Simulation summary

formula, space group, experiment, theory, result
cubic LiCl (lithium chloride), "Pa3̄, No. 205", "LiCl (NaCl structure, Fm-3m): band gap 9.4 eV; LiCl (rock-salt, Fm-3m): density 2.068 g/cm³ (298 K)", r²SCAN0, calculated least direct gap 8.02 eV; density 1.84 g/cm³; energy above competing phases 62 meV/atom
monoclinic CrAsO₄ (chromic arsenate), "Cm, No. 8", -, r²SCAN+U, volume 9.6 Å³/atom
tetragonal TlBi₂O₄Cl, "P4/mmm, No. 123", -, HSE06 hybrid DFT, calculated least direct gap 3.07 eV; density 8.96 g/cm³; energy above competing phases 2 meV/atom
orthorhombic Tl₂HgI₄, "Pbam, No. 55", -, r²SCAN+rVV10, density 6.62 g/cm³; energy above competing phases 46 meV/atom; cohesive energy 2.14 eV/atom